Simulation summary

* reaction Rh(MeCp)* + H* → Rh* + MeCpH* on Rh(111), MeCpH: 1-methylcyclopentadiene: r²SCAN+rVV10//rev-vdW-DF2 (remark: the same calculation in rev-vdW-DF2 missed its lab check; the saddle is only one stage's, and another may be higher; DFT didn't follow the whole path; the slab's lower magnetic state isn't used) ΔE‡ from the separately adsorbed reactants 1.19 eV
* surface reaction Al(CH3)2(ads) + MoF6(ads) → Al(CH3)2F(ads) + MoF5(ads) on Mo(110): rev-vdW-DF2 (remark: this method missed its lab check; an adsorbed state has a lower form, perhaps behind a barrier; only an estimate, as no saddle converged; the top lies below the separated reactants or products) ΔE‡ from the separately adsorbed reactants -0.47 eV